Calculations on an O atom (bonded to 1 Ga and 3 Zn at 1.79 to 2.09 Å) in a-InGaZnO₄ at a low density of 5.24 g/cm³ (no defects, quench #8) with r²SCAN (remark: such values missed their lab check; a learned potential made the glass) yield a ¹⁷O quadrupolar coupling constant C_Q of -3.08 MHz and a η (EFG) of 0.87.